Simulation summary

Formula  Symmetry  Functional  Average distance between Tl and its 8 nearest neighbours [Å]
CaTl2Br4  C2/m  DFT-HSE06  3.516
monoclinic Tl₂PbI₄  C2/m  DFT-HSE06  3.679